{"formula": "Sn2SSe2Te", "sg": "Imm2", "case": "(110) slab, t_film = 16.3 Å", "xc": "MACE-MPA-0 (machine-learned potential)", "surface energy per unit area [J m⁻²]": 0.19}
{"formula": "Ta2Pd", "sg": "Fmmm", "case": "(110) surface, 13.8 Å film", "xc": "GGA-PBEsol", "surface energy per unit area [J m⁻²]": 2.73}
{"formula": "Ta2Hf2CN3", "sg": "P-3m1", "case": "(11-20) slab, t_film = 6.1 Å", "xc": "AM05", "remark": "doubtful: it includes the strain energy of another functional's geometry", "surface energy per unit area [J m⁻²]": 3.06}
{"formula": "MgGeSb2", "sg": "P3m1", "case": "(11-20) slab, t_film = 8.9 Å", "xc": "GGA-PBEsol", "surface energy per unit area [J m⁻²]": 0.28}